Q: What does r2SCAN give for BaGa [R-3m] (-1.5% uniaxial strain along [11-20])?
A: The volume is 39.0 Å³/atom.

Q: What does PBEsol give for Na$_{4}$Cu$_{2}$PSb [Amm2]?
A: The volume is 21.6 Å³/atom.

Q: What does PET-MAD-S 1.6 (machine-learned potential) give for Ti$_{3}$W$_{3}$Al$_{2}$C$_{4}$ [P$\bar{3}$m1]?
A: The volume is 12.6 Å³/atom.

Task: estimate the PBEsol result for Cd$_{3}$S$_{2}$Se [C2/c].
Answer: volume 20.5 Å³/atom

Task: estimate the r²SCAN-L result for Al$_{2}$Ga$_{2}$SbAs$_{3}$ [Pmm2] ((001) plane strained biaxially by +0.75%).
Answer: volume 24.6 Å³/atom

Q: What does r2SCAN give for Mg2GaSi [Amm2] (-0.75% uniaxial strain along [100])?
A: The volume is 19.1 Å³/atom.

Q: What does PET-OMat-S (machine-learned potential) give for CsRb$_{2}$InBr$_{2}$Cl$_{2}$ [P2/m]?
A: The volume is 41.3 Å³/atom.

Q: What does HSE06 give for Nb$_{2}$VMn$_{3}$ [P4/mmm]?
A: The volume is 13.3 Å³/atom.

Task: estimate the r2SCAN result for TiZn$_{2}$Sb [P4/mmm].
Answer: volume 17.1 Å³/atom

Task: estimate the r2SCAN result for Sc$_{2}$SSe$_{2}$ [Immm] (external pressure of 3 GPa).
Answer: volume 22.1 Å³/atom

Task: estimate the PBEsol result for In$_{3}$AlAs$_{3}$Sb [Pmm2] (external pressure of 0.5 GPa).
Answer: volume 27.9 Å³/atom

Q: What does LDA give for BaSrBiSbO$_{6}$ [R3]?
A: The volume is 14.8 Å³/atom.